When the reaction Hf(CH3O)(MeCp)2(CH3)* → Hf(MeCp)2(CH3)* + CH3O* on Si-terminated HfSi(210) (axes b < c < a) is calculated with harmonic transition-state theory on RPBE//rev-vdW-DF2 (remark: DFT didn't follow the whole path), the log10 of the backward rate constant in s⁻¹ (300 °C, per site at unit coverages) is 5.7 and the log10 of the reaction probability per collision from the gas (300 °C) is -15.9. When a vacant O site (Va_{O}) in quartz-type germanium oxide (net spin 1 μB at charge +1 and 0 μB at charge 0, in a metastable form at charge +1) is calculated with r2SCAN + one-dimensional multiphonon theory with HSE06 coupling (remark: one charge is never the lowest (negative U); other routes probably dominate; such values missed their lab check badly, and real capture can be far faster), the direct multiphonon capture cross-section at 300 K (electron capture at charge +1) is 1.1e-19 cm². When polar orthorhombic (Pca21) HfO2 with Ti on 12.5% of the cation sites ((111) film at -2% biaxial strain, one quasi-random Hf28Ti4O64 cell, uniform polarization reversal with the polar and spacer layers swapping roles) is calculated with DFT-r2SCAN (remark: the same calculation in r2SCAN+rVV10 missed its lab check; real films switch at far lower fields), the intrinsic coercive field from the path's steepest slope (forward) is 8.5 MV/cm and the intrinsic coercive field from the path's steepest slope (backward) is 9.5 MV/cm. We ran DD-PBE0 on HSE06 geometries on the complex formed by substitutional Ga on the Al site and substitutional Zn on the Al site (Ga_{Al}–Zn_{Al}) in sapphire (aluminium oxide) (charge +1, spin 1, about C1 symmetry, nucleus: Ga with 6 O at 1.88 to 2.08 Å, part of the defect, 4.92 Å from the atom with the most spin) (remark: HSE06, which gave the structure, may spread the hole too far) and found that its quadrupole coupling eQVzz/h of ⁶⁹Ga is 14.3 MHz and its net spin on the atom (in its Voronoi cell) is -0.001 electrons. We ran PBEsol ΔSCF on r2SCAN+rVV10 geometries on a surface Mo atom (bonded to 10 Mo, and to I of the adsorbate; level with the adsorbate-free surface's top heavy atom; one of 8 alike) beside reacted TiI4 (split into I3Ti (on Mo) and I (on Mo)) on pristine Mo(110) (coverage 0.89 per nm²) (remark: its lab check passed, but had no case like this; other products may be lower) and found that its core-level Mo 3d5/2 binding energy (from the Fermi level, calibrated to one measured line) is 227.69 eV and its core-level Mo 3d5/2 binding-energy shift (relative to the substrate's own line) is -0.21 eV. We ran r2SCAN-D4//ωB97X-D3(BJ) on the gas-phase ligand exchange Sn(N(CH3)2)4 + Al(CH3)3 → Sn(N(CH3)2)3(CH3) + Al(N(CH3)2)(CH3)2 (remark: not checked against measurements) and found that its reaction enthalpy at 298 K is -82.5 kJ/mol. When a C atom (bonded to 3 H and Al; C-Al 1.98 Å; one of 2 alike) of intact adsorbed AlMe3 on α-quartz SiO2(10-10) carrying 7.6 nm⁻² of vicinal silanols (coverage 0.76 per nm²) is calculated with PBEsol ΔSCF on r2SCAN+rVV10 geometries (remark: its lab check passed, but had no case like this), the core-level C 1s binding energy (from the vacuum level of the adsorbate-free surface, calibrated to one measured line) is 288.82 eV. We ran HSE06-D3(BJ)//r2SCAN+rVV10 on the etch step (*NH)2(*O)SiF + HF(g) + NH3(g) → (*NH)(*O)SiF2 + *NH2 + NH3(g) (HF breaking the Si-N back bond, with NH3 as the proton's relay) on amorphous Si2N2O surface with 1.7 NH2/nm², 3.4 OH/nm² and 3.4 NH/nm² (at the Si that starts bonded to F at 1.59, O at 1.64, N at 1.69 and N at 1.71 Å, whose 1.71 Å bond breaks, 1.18 nm² cell) (remark: r2SCAN+rVV10 missed its lab check on barriers; a higher saddle may lie on the way; a proton is already shared or passed in the adsorbed state; its edge-sharing tetrahedra may be unusually reactive; one patch of a glass that a learned potential made; one site of one small amorphous model; the surface is metastable, as it has a lower form) and found that its activation barrier (from the adsorbed state) is 0.72 eV.